DFT results

Compound  System  Functional  Remark  Result
Si(100)-(2×1), with one H on each dimer atom  band of the antisymmetric deformation of CH3 bonded to Si (6 modes per cell) at the reacting site after the step Si-H* + SiMe3(NMe2) → Si-SiMe3* + HNMe2, 1.2 nm² cell  GGA-PBEsol  not checked against measurements; the product may have lower forms; rough, from few k-points  in-plane IR intensity per cell (x + y) 46 km/mol
amorphous SiO2 surface carrying 4.1 × 10¹⁴ OH/cm²  band of the Si-O stretch of OH bonded to Hf and Si (one mode per cell) at the reacting site before the step O-H* + O-HfCl3* → (O)2HfCl2* + HCl (earlier: HfCl4 binds at O-H and loses Cl as HCl), 1.5 nm² cell  GGA-PBEsol  not checked against measurements; one small patch, and a learned potential made the glass; rough, from few k-points  in-plane IR intensity per cell (x + y) 180 km/mol
β-Si3N4(0001) surface terminated with 6.0 NH2 and 6.0 NH per nm²  band of the N-H stretch of hydrogen-bonded NH bonded to two Si (2 modes per cell) at the reacting site after the step N-H* + SiMe2(NMe2)2 → N-SiMe(NMe2)2* + CH4, 1.5 nm² cell  GGA-PBEsol  not checked against measurements; the product may have lower forms  IR intensity per cell with the field normal to the surface 62 km/mol
hydroxylated m-HfO2(-111) (2.3 terminal OH and 2.3 μ-OH per nm²)  band of the bend of OH bonded to Hf (one mode per cell) at the reacting site before the step OH* + EtSH → SEt* + H2O, 1.3 nm² cell  GGA-PBEsol  not checked against measurements; rough, from few k-points  in-plane IR intensity per cell (x + y) 85 km/mol
bare α-Al2O3(0001)  band of the antisymmetric N-C stretch of CH3 bonded to N (mixed with the skeletal bend at Al bonded to N and three O; one mode per cell) at the reacting site after the step SiMe3(NMe2) → SiMe3* + NMe2*, 1.4 nm² cell  GGA-PBEsol  not checked against measurements; the product may have lower forms  IR intensity per cell with the field normal to the surface 0.7 km/mol
bare Cu(111)  band of the bend of NH bonded to C and two Cu (mixed with the skeletal bend at CH bonded to two C; skeletal bend at C bonded to two C and N; the 4th highest in wavenumber of 4 such; one mode per cell) at the reacting site after the step aniline → NHPh* + H* (aniline dissociates at a bond to H), 0.9 nm² cell  GGA-PBEsol  not checked against measurements; the product may have lower forms  IR intensity per cell with the field normal to the surface 0.4 km/mol
H/Ge(001)-(2×1)  band of the scissor of GeH2 bonded to two Ge (2 modes per cell) at the reacting site before the step H* + H* → H2(g) (with both atoms from the first of two neighbouring top atoms that aren't dimerised (GeH-H and GeH-H); each site atom also has an outer H), 2.6 nm² cell  r2SCAN+rVV10  not checked against measurements; this method's intensities are noisy on Si and Ge, and weak ones by twofold or more  IR intensity per cell with the field normal to the surface 23 km/mol
NH2/H-terminated GaN(10-10) (one NH2 on each surface Ga, one H on each surface N)  band of the scissor of NH2 bonded to Ga (6 modes per cell), 1.0 nm² cell  r2SCAN+rVV10  not checked against measurements  IR intensity per cell with the field normal to the surface 62 km/mol
Co(0001), with a full layer of H in fcc hollows  band of the in-plane vibration of H bonded to three Co (the 3rd highest in wavenumber of 4 such; one mode per cell), 0.8 nm² cell  r2SCAN+rVV10  not checked against measurements  IR intensity per cell with the field normal to the surface 0.0 km/mol
hydroxylated MgO(111), with 13.1 bridging OH per nm²  band of the rock of CH3 bonded to Si (the highest in wavenumber of 3 such; 3 modes per cell) at the reacting site after the step O-H* + SiMe3(NMe2) → O-SiMe3* + HNMe2, 0.9 nm² cell  GGA-PBEsol  not checked against measurements; the product may have lower forms; rough, from few k-points  in-plane IR intensity per cell (x + y) 250 km/mol